At the HSE06 on r²SCAN+rVV10 geometries level, an unsupported 6-cation-layer (011) slab cleaved from ferroelectric o-ZrO2 (Pca21) (polar axis along c, 3 H2O adsorbed on each surface and 1 H⁺ transferred from the positive to the negative surface per 38 Å² cell) (remark: not checked against measurements; some molecules are loosely bound and turn easily; sensitive to the arrangement of H) shows a ΔE_vac (P+ surface minus P− surface) of -0.73 eV.